Calculated properties

Q: What does DFT-r2SCAN give for TaNbC (#164)?
A: The formation energy per atom is -0.67 eV atom⁻¹.

Task: estimate the DFT-PBEsol result for HfCrCSi (#160).
Answer: formation energy per atom -0.37 eV atom⁻¹

Task: estimate the DFT-PBEsol result for lead iron tantalate (#225) (ferromagnetic order) (remark: doubtful).
Answer: formation energy per atom -1.77 eV atom⁻¹

In experiments on AuZn (Pm-3m), the formation enthalpy is -46.1 kJ/mol, or -0.239 eV/atom (298 K).
Q: What does DFT-PBEsol give for AuZn (#194)?
A: The formation energy per atom is -0.12 eV atom⁻¹.

Q: What does DFT-PBEsol give for ZnSbS (#62)?
A: The formation energy per atom is -0.25 eV atom⁻¹.

Q: What does PET-OMAD-S (machine-learned potential) give for BaZrGe2Si2 (#44)?
A: The formation energy per atom is -0.39 eV atom⁻¹.

Q: What does SevenNet-0 (machine-learned potential) give for BST50 (#38)?
A: The formation energy per atom is -3.16 eV atom⁻¹.

Task: estimate the DFT-PBE result for Ba2SbNbO6 (P4/mmm) (remark: doubtful: it includes the strain energy of another functional's geometry).
Answer: formation energy per atom -2.38 eV atom⁻¹

Q: What does revPBE give for Sr2TiHfO6 (#123)?
A: The formation energy per atom is -3.21 eV atom⁻¹.

Task: estimate the PET-OMat-S+D3(BJ) (machine-learned potential) result for ScInAl2N4 (#123).
Answer: formation energy per atom -0.97 eV atom⁻¹

Task: estimate the PET-OMAD-S (machine-learned potential) result for Sb2Se (#129) (remark: doubtful: it includes the strain energy of another functional's geometry).
Answer: formation energy per atom 0.09 eV atom⁻¹

Task: estimate the DFT-r2SCAN result for PbSiC2 (#25) (remark: doubtful: it includes the strain energy of another functional's geometry).
Answer: formation energy per atom 0.86 eV atom⁻¹

Q: What does DFT-PBE give for Ag2FCl (#166)?
A: The formation energy per atom is -0.68 eV atom⁻¹.

Task: estimate the DFT-PBEsol result for HfZrSi2O8 (#82) (remark: doubtful: it includes the strain energy of another functional's geometry).
Answer: formation energy per atom -3.15 eV atom⁻¹

Task: estimate the DFT-r2SCAN result for Pd3Cd7 (#229).
Answer: formation energy per atom -0.20 eV atom⁻¹

Task: estimate the DFT-PBEsol result for HfNiSi2 (#123).
Answer: formation energy per atom -0.52 eV atom⁻¹